Calculated properties

Calculations on Co2MnSi (110) [Fm-3m] on top of PdHg (110) [P4/mmm] with r2SCAN+rVV10 yield a W_sep of 2.71 J/m², a shortest interatomic distance across the interface of 2.32 angstrom and a V_CPD of 0.237 eV.
With r2SCAN+rVV10 with HSE06 band edges, we obtain for Ni (111) on top of ZrO2 (101) (tetragonal zirconia structure) a Schottky barrier height for electrons of 1.93 eV. In experiments on Ni on ZrO2, the Schottky barrier for electrons is 3.2 eV (ALD film on (100) Si, internal photoemission).